Calculated properties

crystal  case  theory  remark  result
boron impurity at the CSL Σ3 (111)[1-10] symmetric tilt boundary in face-centred cubic copper  one solute atom per 0.66 nm²  r2SCAN meta-GGA  not checked against measurements  ΔE$_{seg}$,FS from interstitial bulk Cu, minimum-energy site on either fracture surface, negative if bound -0.36 eV
O segregant at the Al-terminated Cu(111)/α-Al$_{2}$O$_{3}$(0001) coincidence interface  one solute atom per 0.72 nm², matched at 13:4 surface cells, rotated by 13.9°, Al2O3 strained by -4.2% and -4.2%  r2SCAN meta-GGA  not checked against measurements; an idealized interface, with no sites tried inside the Al2O3; the cell's two interfaces act on each other across the thin layer; the fracture surfaces are metastable  free surface segregation energy, bulk Cu interstitial site → Al$_{2}$O$_{3}$ fracture surface (negative when surface-bound) 0.63 eV